DFT results

When wurtzite-structure GaN with 33.3% of its cation sites occupied by In (σ = 0, single SQS configuration, Ga32In16N48) is calculated with r2SCAN+rVV10 (remark: not checked against measurements), the clamped static relative permittivity perpendicular to the c axis is 10.70 and the c-axis static dielectric constant, strain-clamped is 11.85.
We ran PBE0-D3(BJ)/SMD//B3LYP-D4 on the aqueous cleavage of the Si-O bond of Si(OH)3-OAl(OH)3⁻ (a cluster model of a silicate of Al) by HF (3 further explicit waters, etchant at 1 mol/L, an alternative to the lowest path found, associative path) (remark: this method missed its lab check; the metal has fewer neighbors than in many solids, so may react far more easily than its film; the metal may hold too few waters; forms with a further bridge, which can be much lower, were left out) and found that its overall free-energy barrier ΔG‡ (25 °C, largest climb from the reactants or any earlier minimum) is 77.2 kJ mol⁻¹.
We ran HSE06 ΔSCF on r2SCAN+rVV10 geometries on a surface Zn atom (bonded to 3 O, and to C of the adsorbate; 1.0 Å below the adsorbate-free surface's top heavy atom) beside reacted InMe3 (split into C2H6In (on O) and CH3 (on Zn)) on hydroxyl-terminated wurtzite ZnO(0001) with bridging OH at a surface density of 5.6 nm⁻² (adsorbate coverage of 0.92 per nm²) (remark: its lab check passed, but had no case like this; the slab has an unscreened polarization field; the slab's own field lowers the top's lines by roughly 0.2 eV against the substrate's; other products may be lower) and found that its Zn 2p3/2 chemical shift referenced to the substrate's own Zn 2p3/2 line is -0.11 eV.
We ran r2SCAN-D4//ωB97X-D3(BJ) on WCl3⁺ formation from gas-phase WFCl3 (e⁻ + WFCl3 → WCl3⁺ + F + 2e⁻) (remark: not checked against measurements; a ground state's spin is unsure) and found that its thermodynamic energy threshold E_thr at 0 K is 13.32 eV.
We ran scalar-relativistic r2SCAN on an isolated neutral Sn–W atom pair (lab energies for W on stationary Sn, classical scattering off the repulsive wall of the lowest electronic state found) (remark: not checked against measurements) and found that its elastic stopping cross section at 255 eV is 679 eV Å², its elastic stopping cross section at 765 eV is 1310 eV Å², its elastic stopping cross section at 2549 eV is 2510 eV Å² and its elastic stopping cross section at 7646 eV is 4250 eV Å².
We ran HISS on C on Si's site near the interface of nitrided SiO2 on 4H-SiC(11-20) (2.3 Å into the 4H-SiC from interface 2, at a site bonded to 3 C + 1 N) (remark: one site in one model; the same calculation in HSE06 missed its lab check) and found that its position of the 0/-1 charge transition level relative to the valence-band maximum of 4H-SiC is 3.57 eV.
We ran r2SCAN+rVV10 on a free-standing (100) film of 2 cation layers cut from non-polar orthorhombic (Pbcn) Hf0.5Zr0.5O2 (indexed on a 4.9 × 5.7 × 5.2 Å cell, Hf and Zr in alternate planes, bare) (remark: this method missed its lab check; the film left that phase as it relaxed, and what it became depends on the search) and found that its Δd_1,2/d_bulk (cation layers counted from the surface, average of both surfaces) is 9.3 %.
When a palladium interstitial in MgO is calculated with DFT-HSE06 (remark: a lower state may be missing; this method missed its lab check on levels), the ZPL of the conduction-band-to-defect transition (initial charge state +1) is 3.51 eV, the structural relaxation energy after a defect of charge +1 captures an electron is 1.27 eV, the average vibrational quantum for electron capture by a centre of charge +1 is 69 meV, the lower-bound Huang-Rhys factor for capture of an electron by the defect with charge +1 is 18.3, the classical barrier height Eb for radiationless electron capture at defect charge +1 is 0.99 eV and the luminescence band maximum for radiative capture of an electron by the defect with charge +1 is 2.24 eV.
We ran one-shot HSE06 on r2SCAN+rVV10 orbitals and geometries on free-standing TiO2(100) (α-PbO2-type parent phase, Pbcn, No. 60, thickness of 2 cation layers) (indexed with a = 4.5 Å, b = 5.5 Å, c = 4.9 Å, no adsorbates) (remark: not checked against measurements; the film left that phase as it relaxed, and what it became depends on the search; one-shot gaps come out too wide in this compound; the k-mesh can miss a band edge) and found that its mean of the top- and bottom-surface EAs is 3.80 eV and its calculated band-gap energy (counting any surface states) is 5.13 eV.
When the reaction W(CO)6 → W(CO)5* + CO* on bare W(110) slab (cell footprint 1.13 nm², gas pressure set to 10 Pa) is calculated with transition-state theory on optB88-vdW//r2SCAN+rVV10 (remark: r2SCAN+rVV10 missed its lab check on sticking probabilities; a lower path may exist; other bonds change too; the adsorbed molecule has a nearly broken bond), the log10 of the net rate per site in s⁻¹ at 150 °C, for this reaction in the absence of competing ones is 4.1, the log10 of the net rate per site in s⁻¹ at 250 °C, for this reaction in the absence of competing ones is 4.0, the log10 of the net rate per site in s⁻¹ at 350 °C, for this reaction in the absence of competing ones is 3.6 and the log10 of the net rate per site in s⁻¹ at 450 °C, for this reaction in the absence of competing ones is 3.2.
When gaseous GaMe(NMe2)2 (name: bis(dimethylamido)(methyl)gallium) is calculated with PBE0-D3(BJ)//ωB97X-D3(BJ), the vertical ionisation energy (VIE) is 7.21 eV.
We ran a collision-limit estimate on r2SCAN-D4//PBE0-D3(BJ) on the gas-phase reaction WF5Cl → WF5 + Cl (remark: not checked against measurements) and found that its upper-bound log10 k(p→∞) at 200 °C, with k in s⁻¹ is -21.5, its upper-bound log10 k(p→∞) at 300 °C, with k in s⁻¹ is -14.7 and its upper-bound log10 k(p→∞) at 400 °C, with k in s⁻¹ is -9.8.
We ran PBEsol (partly with r2SCAN force constants) + T-matrix on indium at the gallium position in GaSb (neutral charge state) (remark: not checked against measurements; the host's gap nearly or wholly closes in this functional) and found that its frequency of resonant phonon scattering is 1.2 THz.
We ran ωB97M-V/SMD//B3LYP-D4 with no outer waters on [Zn(H2P2O7)(H2O)4] (solvent: water) (octahedral, singlet, ligand bound by 2 phosphoryl O, protonated at phosphoryl O ×2; ligand, in any protonation state: pyrophosphate) and found that its lowest Wiberg bond order from Zn to the ligand's phosphoryl O is 0.12, its highest Wiberg bond order from Zn to the ligand's phosphoryl O is 0.13, its minimum Zn–water Wiberg bond order is 0.10 and its WBI_max(Zn–OH₂) is 0.11.
When antimony at the tungsten position in WO3 (P2_1/c) is calculated with DFT-r2SCAN (remark: this charge state isn't settled), the distance between Sb and its nearest neighbor O in the +2 charge state is 1.88 Å, the off-center displacement of Sb (charge state +2) is 0.55 Å, the distance between Sb and its nearest neighbor O in the 0 charge state is 1.93 Å, the off-center displacement of Sb (charge state 0) is 0.26 Å, the distance between Sb and its nearest neighbor O in the -1 charge state is 1.91 Å and the off-center displacement of Sb (charge state -1) is 0.09 Å.
When the SiF + I channel of gas-phase SiFI dissociation is calculated with r2SCAN-D4//ωB97X-D3(BJ) (remark: not checked against measurements), the bond dissociation energy at 0 K is 3.14 eV.
We ran transition-state theory on r2SCAN+rVV10 on the reaction CoCp(CO)2 → Co(C5H5)(CO)* + CO (CoCp(CO)2 = dicarbonyl(cyclopentadienyl)cobalt) on methylated amorphous SiO2 (a model of SiOCH), with 2.8 Si-CH3 and 1.4 OH per nm² (1.45 nm² cell, gas at 10 Pa) (remark: this method missed its lab check on sticking probabilities; one patch of a glass that a learned potential made; the slab may have a lower form; with estimated vibrations) and found that its log10 of the net rate per site in s⁻¹ at 150 °C, for this reaction in the absence of competing ones is -17.8, its log10 of the net rate per site in s⁻¹ at 250 °C, for this reaction in the absence of competing ones is -14.1, its log10 of the net rate per site in s⁻¹ at 350 °C, for this reaction in the absence of competing ones is -11.6 and its log10 of the net rate per site in s⁻¹ at 450 °C, for this reaction in the absence of competing ones is -9.9.
We ran rev-vdW-DF2 with HSE06 band edges on a molybdenum interstitial in ordered Ga0.125Al0.875N (Cm) (ordered compound, μi set to the pure elements) (remark: a lower state may be missing; not checked against measurements) and found that its E_form (EF at midgap) is 8.93 eV and its thermodynamically stable charge state at EF = E_VBM + Eg/2 is 1 e.
When an adatom of H on free-standing monolayer SnS (puckered) is calculated with dielectric-dependent range-separated hybrid r2SCAN (remark: one charge is never the lowest in HSE06 (negative U); such values missed their lab check), the (1+/0) CTL above the VBM is 1.94 eV, the (1+/0) CTL below the CBM is 1.15 eV, the vacuum-referenced (+1/0) charge transition level is -3.73 eV, the (0/1-) CTL above the VBM is 1.39 eV, the (0/1-) CTL below the CBM is 1.69 eV and the vacuum-referenced (0/-1) charge transition level is -4.28 eV.
When a surface In atom (bonded to 4 O, and to Cl of the adsorbate; 1.0 Å below the adsorbate-free surface's top heavy atom) beside intact adsorbed InCl3 on clean surface of InGaZnO4 in the amorphous phase (adsorbate coverage of 0.86 per nm²) is calculated with r2SCAN ΔSCF on r2SCAN+rVV10 geometries (remark: its lab check passed, but had no case like this; one small patch, and a learned potential made the glass), the In 3d5/2 chemical shift referenced to the substrate's own In 3d5/2 line is 0.05 eV, the In 3d5/2 CLS in the initial-state approximation, relative to the substrate peak is -0.06 eV and the final-state contribution to the In 3d5/2 core-level shift relative to the substrate peak is 0.11 eV.
We ran DFT-r2SCAN on Cl_O in amorphous In-Ga-Zn-O (In:Ga:Zn = 1:3:2) (charge +1, as a chloride ion, with Cl bonded to Ga at 2.27 Å, In at 2.55 Å, In at 2.67 Å) (remark: a learned potential made the glass) and found that its harmonic frequency of the defect's highest localized mode with the host clamped is 305 1/cm and its net atomic charge of that Cl from Bader analysis is -0.62 e.
We ran DFT-r2SCAN on an asymmetric Σ3 (55-7)/(-1-13) [1-10] tilt boundary in diamond-cubic silicon (remark: not checked against measurements; a lower structure may exist; the boundary was relaxed in a higher electronic state) and found that its GB energy is 0.640 J/m^2 and its volume expansion per unit grain boundary area is 0.37 Å.
When pseudomorphic Co on Au(110) (1 monolayer) is calculated with r2SCAN+rVV10 (remark: includes a change of the substrate itself; a form with a torn or sheared substrate is lower), the electronic work function (EWF) is 4.34 eV, the minimum interatomic distance between the first monolayer and substrate Au is 2.56 Å, the Bader partial charge per atom in the first layer is 0.48 e, the magnitude of the topmost atomic layer's Hirshfeld magnetic moment per atom (spin only) is 2.09 μ_B and the first moment of the top layer's d-projected DOS relative to EF is -1.34 eV.
When ClF3 on the monoclinic HfO2(-111) facet, hydroxylated with 2.3 terminal and 2.3 bridging OH per nm² and carrying 2.3 H2O per nm² (molecular adsorption, coverage 0.76 nm⁻²) is calculated with RPBE-D3//r2SCAN+rVV10 (remark: not checked against measurements; partly dissociated, with a bond stretched by over 18%), the adsorption energy, defined as E(adsorbate/surface) − E(surface) − E(free adsorbate) is -1.29 eV.